PET-OMat-S (machine-learned potential) predicts that cubic SiIn [F-43m, no. 216] has an E_f of 0.48 eV/atom. DFT (PBEsol) predicts that a two-dimensional crystal of tantalum tin telluride (TaSnTe4) has an E_f of -0.17 eV/atom. PBE+D3(BJ) predicts that Rb5NaSe3 [P-62m] (remark: doubtful: it includes the strain energy of another functional's geometry) has an E_f of -0.94 eV/atom. r2SCAN meta-GGA predicts that cubic gallium carbide (Ga4C) [Pm-3m, no. 221] has an E_f of 0.74 eV/atom. r2SCAN meta-GGA gives tetragonal barium lead tin oxide (BaPbSn2O6) [P4/mmm, no. 123] an E_f of -2.04 eV/atom. PBE+U gives monoclinic rubidium manganese vanadium oxide (RbMnV2O7) [P2/c, no. 13] an E_f of -2.28 eV/atom. r2SCAN meta-GGA predicts that Pt2Ni2SiGe3 [Pm] (remark: doubtful: it includes the strain energy of another functional's geometry) has an E_f of -0.43 eV/atom. WC gives rhombohedral copper zirconium oxide (CuZrO3) [R3, no. 146] (remark: not the ground state; doubtful: it includes the strain energy of another functional's geometry) an E_f of -2.17 eV/atom. r2SCAN meta-GGA gives tetragonal strontium iron bismuth oxide (Sr2FeBiO6) [P4/mmm, no. 123] an E_f of -2.07 eV/atom. MACE-MPA-0 (machine-learned potential) gives tetragonal TaSbO5 [I4mm, no. 107] an E_f of -2.08 eV/atom. MACE-MPA-0 (machine-learned potential) predicts that YGaAlN3 [Cm] has an E_f of -1.16 eV/atom. PET-OMAD-S (machine-learned potential) predicts that monoclinic cadmium zinc selenide (Cd3ZnSe4) [Pm, no. 6] has an E_f of -0.58 eV/atom. r2SCAN meta-GGA predicts that CaAl2HfO6 [P4/mmm] has an E_f of -3.26 eV/atom. PW91 gives PbSrSn2O6 [Fm-3m] an E_f of -1.87 eV/atom. DFT-LDA predicts that monoclinic PbWS2Se2 [Cm, no. 8] (remark: doubtful: it includes the strain energy of another functional's geometry) has an E_f of -0.30 eV/atom. DFT (PBEsol) predicts that trigonal aluminum gallium nitride (AlGa3N4) [P3m1, no. 156] has an E_f of -0.80 eV/atom. PBE+D3(BJ) gives orthorhombic lead tin oxide (PbSnO3) [Cmcm, no. 63] an E_f of -1.47 eV/atom. BLYP predicts that tetragonal tungsten molybdenum oxide (WMoO6) [P4/mmm, no. 123] (remark: doubtful: it includes the strain energy of another functional's geometry) has an E_f of -2.16 eV/atom. DFT-LDA predicts that trigonal WTaS2Se2 [P3m1, no. 156] (remark: doubtful: it includes the strain energy of another functional's geometry) has an E_f of -0.91 eV/atom. r2SCAN meta-GGA predicts that monoclinic indium yttrium aluminum nitride (In2Y3Al3N8) [Pm, no. 6] (remark: doubtful: it includes the strain energy of another functional's geometry) has an E_f of -1.16 eV/atom. DFT (PBE) gives Al2B3N4P [Imm2] an E_f of -0.75 eV/atom. Experiment gives PbO (Pbcm) a formation enthalpy of -218 kJ/mol (298 K, yellow form). SevenNet-l3i5 (machine-learned potential) predicts that beta-PbO [Pbcm, no. 57] (started as Pbcm) (remark: doubtful: it includes the strain energy of another functional's geometry) has an E_f of -1.10 eV/atom. DFT (PBEsol) predicts that rhombohedral scandium gallium aluminum oxide (Sc2GaAlO6) [R3, no. 146] has an E_f of -3.03 eV/atom. vdW-DF gives rhombohedral Hf3Zr2O4N [R3m, no. 160] (remark: doubtful: it includes the strain energy of another functional's geometry) an E_f of -2.14 eV/atom.